(10-11)-oriented Sc4Ir2Pt surface in R-3m, slab thickness = 7.7 Å by PET-MAD-S 1.6 (machine-learned potential) => surface energy 1.7 J m⁻²
(0001)-oriented Pd3AuBi6Sb2 surface in R-3, slab thickness = 4.0 Å by SevenNet-0 (machine-learned potential) (remark: doubtful: the cells may differ in a second way, such as a distortion that only some of them made, so their differences needn't come from the stated change) => surface energy 0.2 J m⁻²
(11-20)-oriented Ga3AlPAs3 surface in P3m1, slab thickness = 4.0 Å by r2SCAN meta-GGA => surface energy 0.6 J m⁻²
MgLaSn in P4/nmm, (100) surface, 4.6 Å film by MACE-MPA-0 (machine-learned potential) => surface energy 0.8 J m⁻²
(1 0 0)-oriented Cu2In2Sb surface in C2/m, slab thickness = 4.3 Å by DFT (PBEsol) => surface energy 0.7 J m⁻²
(0 1 0)-oriented CdHg2Te3 surface in Cc, slab thickness = 6.9 Å by MACE-MPA-0 (machine-learned potential) => surface energy 0.1 J m⁻²
(1 1 0)-oriented SmTl surface in Pm-3m, slab thickness = 11.0 Å by PET-OMat-S (machine-learned potential) => surface energy 0.7 J m⁻²
(0 1 0)-oriented BaO6Cl2 surface in Fdd2, slab thickness = 6.7 Å by DFT (PBEsol) => surface energy 0.2 J m⁻²